DFT results

When rhombohedral MgSnO2 (R3m) (fixed MgZnO2 cell) is calculated with DFT (PBEsol), the DOS within ~0.2 eV of E_F is 0.186 states/eV per atom and the mean Fermi speed is 4.769 10⁵ m/s.
In experiments on unstrained MgCO3 (R-3c), the density is 2958 kg/m³, or 2.958 g/cm³ (293 K). In experiments on unstrained MgCO3 (magnesite, R-3c), a = 4.633, c = 15.016 Å. We ran DFT (PBEsol) on magnesite (magnesium carbonate) (R-3c) (biaxially strained by -0.8% in the (10-10) plane) and found that its unit-cell edge length c is 14.77 Å, its theoretical density is 3.050 g/cc, its average nearest-neighbor distance ⟨d_NN⟩ is 1.450 Å, its shortest bond length from C to its first coordination sphere is 1.291 Å, its maximum first-shell bond length around carbon is 1.292 Å and its strain perpendicular to the (10-10) plane is 0.475 %.
We ran DFT (r2SCAN) on RbN3 (P4/mmm) (+3% biaxial strain in the (100) plane, other dimensions held) and found that its strain energy is 5.502 meV/atom and its average in-plane normal stress (+ tensile, − compressive) is 1.702 GPa.
We ran hybrid DFT (HSE06) on marcasite-type iron diselenide (+2.4% (100) biaxial strain, out-of-plane dimension fixed) and found that its theoretical minimum direct band gap is 2.114 eV.
When LaS (Fm-3m) is measured, a = 5.854 Å (cubic) and the density is 5.61 g/cm³ (cubic, 298 K). When rock-salt LaS (Fm-3m) is calculated with DFT (PBEsol), the lattice parameter along the a axis is 5.805 Å, the theoretical density is 5.805 g/cc, the average nearest-neighbor distance ⟨d_NN⟩ is 2.903 Å, the shortest bond length from La to its first coordination sphere is 2.903 Å and the maximum first-shell bond length around lanthanum is 2.903 Å.
When cubic NaLi2Sb (Fm-3m) (under 2.5 GPa pressure) is calculated with r2SCAN0, the theoretical minimum direct band gap is 4.146 eV.
We ran PET-OMAD-S (machine-learned potential) on ullmannite-type PdSbS (P2_13) and found that its polycrystalline P-wave velocity is 4.471 km s⁻¹, its transverse sound velocity v_t of the polycrystalline aggregate is 2.247 km s⁻¹ and its elastic Debye temperature θ_D is 278.6 K.
We ran PET-OMAD-S (machine-learned potential) on trigonal GaCu (P3m1) and found that its E_f is 0.03 eV/atom.
We ran EAM (force field) on B2 CoAl (Pm-3m) (+2% uniaxial strain along [001]) and found that its strain energy is 2.663 meV/atom and its axial stress under uniaxial loading (tensile positive) is 3.967 GPa.
We ran MACE-MPA-0 (machine-learned potential) on rock-salt TaC (Fm-3m) (-0.8% biaxial strain in the (001) plane) and found that its strain energy is 3.822 meV/atom and its average in-plane normal stress (+ tensile, − compressive) is -6.981 GPa.
We ran PET-MAD-S 1.6 (machine-learned potential) on In2AlN2Sb (I-4m2) and found that its E_f is -0.34 eV/atom.
When α-LiAlO2 (R-3m) is calculated with DFT (PBEsol), the theoretical band gap E_g is 6.37 eV.